1. cubic Ag2HfSO6 [Fm-3m]: mBJ (remark: doubtful) hole mass (harmonic mean over directions) 2.592 m_e
2. AsCl5 [C2/m], at 1 GPa: HSE06+D3 theoretical band gap 2.3 eV